tetragonal W2Mo5 in I4/mmm by PET-MAD-S 1.6 (machine-learned potential) (remark: without LO-TO splitting) => highest-frequency Γ mode without LO–TO splitting 236 1/cm
tetragonal CaCo2SiP in I4mm by PBEsol (remark: without LO-TO splitting) => highest-frequency Γ mode without LO–TO splitting 393 1/cm
monoclinic BaAu4As2 in C2/m by MACE-MPA-0 (machine-learned potential) (remark: without LO-TO splitting) => highest-frequency Γ mode without LO–TO splitting 181 1/cm
orthorhombic Hf2IrSi2 in Immm by PET-MAD-S 1.6 (machine-learned potential) (remark: without LO-TO splitting) => highest-frequency Γ mode without LO–TO splitting 431 1/cm
BaIr8P4 in I4/m by PET-OMat-S (machine-learned potential) (remark: without LO-TO splitting) => highest-frequency Γ mode without LO–TO splitting 480 1/cm
rhombohedral Ru2Co2NiAl5 in R-3m by PBEsol (remark: without LO-TO splitting) => highest-frequency Γ mode without LO–TO splitting 380 1/cm
monoclinic KGeF2Cl in P2_1/m by PBEsol (remark: without LO-TO splitting) => highest-frequency Γ mode without LO–TO splitting 538 1/cm
trigonal Pd2Ni2AgIn5 in P3m1 by PBEsol (remark: without LO-TO splitting) => highest-frequency Γ mode without LO–TO splitting 211 1/cm
tetragonal MnFe2Ni in I4/mmm by PBEsol (remark: doubtful; without LO-TO splitting) => highest-frequency Γ mode without LO–TO splitting 279 1/cm
orthorhombic Nb2MoGe6 in C222 by PET-OMat-S (machine-learned potential) (remark: without LO-TO splitting) => highest-frequency Γ mode without LO–TO splitting 260 1/cm
Au2Ag3 in Immm by MACE-MPA-0 (machine-learned potential) (remark: without LO-TO splitting) => highest-frequency Γ mode without LO–TO splitting 134 1/cm
hexagonal Ca2Au3Zn6 in P-62m by PBEsol (remark: without LO-TO splitting) => highest-frequency Γ mode without LO–TO splitting 216 1/cm
tetragonal Hf4C3N in P4/mmm by PET-MAD-S 1.6 (machine-learned potential) (remark: without LO-TO splitting) => highest-frequency Γ mode without LO–TO splitting 600 1/cm
SrNi2Ge in R-3m by PBEsol (remark: without LO-TO splitting) => highest-frequency Γ mode without LO–TO splitting 271 1/cm
TiTaWAl in F-43m by PET-OMat-S (machine-learned potential) (remark: without LO-TO splitting) => highest-frequency Γ mode without LO–TO splitting 312 1/cm
cubic SrNiSi in P2_13 by SevenNet-0 (machine-learned potential) (remark: without LO-TO splitting) => highest-frequency Γ mode without LO–TO splitting 315 1/cm
orthorhombic Mn2HfWO8 in Cmmm by PBEsol (remark: not the ground state; without LO-TO splitting) => highest-frequency Γ mode without LO–TO splitting 769 1/cm
CoCuSnBi in P3m1 by PBEsol (remark: without LO-TO splitting) => highest-frequency Γ mode without LO–TO splitting 231 1/cm
monoclinic Sc5NO5 in C2/m by PBEsol (remark: without LO-TO splitting) => highest-frequency Γ mode without LO–TO splitting 573 1/cm
monoclinic YSc2Te4 in C2/m by SevenNet-l3i5 (machine-learned potential) (remark: without LO-TO splitting) => highest-frequency Γ mode without LO–TO splitting 230 1/cm
hexagonal ZrPdSn in P6_3/mmc by PBEsol (remark: without LO-TO splitting) => highest-frequency Γ mode without LO–TO splitting 225 1/cm
Mg3RuPd2Sn3 in P-62m by PET-MAD-S 1.6 (machine-learned potential) (remark: without LO-TO splitting) => highest-frequency Γ mode without LO–TO splitting 258 1/cm
orthorhombic NbRu4CuAl4 in Amm2 by PBEsol (remark: without LO-TO splitting) => highest-frequency Γ mode without LO–TO splitting 388 1/cm
monoclinic KCaBrI2 in P2_1/m by PBEsol (remark: without LO-TO splitting) => highest-frequency Γ mode without LO–TO splitting 223 1/cm
rhombohedral Na2Li2PbSb2 in R-3m by PBEsol (remark: without LO-TO splitting) => highest-frequency Γ mode without LO–TO splitting 284 1/cm
monoclinic HfTi4MoN6 in C2/m by PET-OMat-S (machine-learned potential) (remark: without LO-TO splitting) => highest-frequency Γ mode without LO–TO splitting 632 1/cm
monoclinic Mn2Sn3O8 in C2/m by rigid-ion Morse (force field) (remark: without LO-TO splitting) => highest-frequency Γ mode without LO–TO splitting 757 1/cm
monoclinic V5Pd7 in C2/m by PBEsol (remark: without LO-TO splitting) => highest-frequency Γ mode without LO–TO splitting 261 1/cm
orthorhombic CrCo2 in Cmcm by PET-OMat-S (machine-learned potential) (remark: without LO-TO splitting) => highest-frequency Γ mode without LO–TO splitting 289 1/cm
TaFeGe in P63mc by PBEsol (remark: without LO-TO splitting) => highest-frequency Γ mode without LO–TO splitting 291 1/cm
orthorhombic ordered Mg0.4Zn0.6S0.2Se0.8 in Imm2 by PBEsol (remark: without LO-TO splitting) => highest-frequency Γ mode without LO–TO splitting 361 1/cm
tetragonal Ti4MoCo3 in P4/mmm by PET-OMat-S (machine-learned potential) (remark: without LO-TO splitting) => highest-frequency Γ mode without LO–TO splitting 314 1/cm